Computed values

Compound & Space group & System & Theory & Result \\
\hline
rutile (titania) & - & copper-on-titanium substitution (Cu$_{\mathrm{Ti}}$) & DD-RSH-CAM & shortest Cu–O bond length, q = -1 1.97 Å; Δr(Cu) from the lattice site, q = -1 0.00 Å; shortest Cu–O bond length, q = -2 2.03 Å; Δr(Cu) from the lattice site, q = -2 0.00 Å \\
HfZrO4 & P-1 & interstitial Cu, an ordered alloy & DD-RSH-CAM & shortest Cu–O bond length, q = +3 1.78 Å; shortest Cu–O bond length, q = +2 1.89 Å; shortest Cu–O bond length, q = +1 1.92 Å; shortest Cu–O bond length, q = -1 1.94 Å \\